First-principles data

formula; symmetry; case; functional; remark; result
Cu2Ag4Fr2TeS3; Cm, #8; -; r2SCAN; -; "hole mass (harmonic mean over directions) 0.682 m_e; energy of mixing from FrAg2CuTe2 and FrAg2CuS2 in the C2/m structure 6.019 meV/atom"
CuRb3Cs2Sb2; R3m, #160; -; r2SCAN; doubtful; hole mass (harmonic mean over directions) 1.172 m_e
Nb3TeCl7; P-3m1; sheet, 1 layer; LDA; -; hole mass (harmonic mean over directions) 3.789 m_e
tin sesquioxide; R-3, #148; sheet, N = 2 layers; rVV10; -; hole mass (harmonic mean over directions) 3.816 m_e
SrScAgTe2Se; Cmc21; -; r2SCAN; -; "hole mass (harmonic mean over directions) 0.356 m_e; median energy of the optical transitions 4.070 eV; energy of mixing from SrScAgTe3 and SrScAgSe3 in the Cmcm structure 13.01 meV/atom"
Zn4Mg2Se4TeS; Cm, #8; -; r2SCAN; -; "hole mass (harmonic mean over directions) 0.419 m_e; median energy of the optical transitions 5.977 eV; energy of mixing from MgZn2Se2Te and MgZn2Se2S in the Imm2 structure 9.574 meV/atom"
BaCrO4; Cmcm; -; r2SCAN; doubtful; hole mass (harmonic mean over directions) 5.796 m_e
InCuSrSe3; Cmcm, #63; -; r2SCAN; doubtful; hole mass (harmonic mean over directions) 0.513 m_e
CsLaTe2; R3m; -; PBEsol+D3(BJ); -; hole mass (harmonic mean over directions) 0.646 m_e
germanium selenide; R-3m, #166; sheet, N = 2 layers; rVV10; -; hole mass (harmonic mean over directions) 0.311 m_e
SbNSe; P21/c, #14; -; rev-vdW-DF2; -; hole mass (harmonic mean over directions) 0.265 m_e
Au4LiNa3Br8; R-3m, #166; -; vdW-DF2; doubtful; hole mass (harmonic mean over directions) 1.598 m_e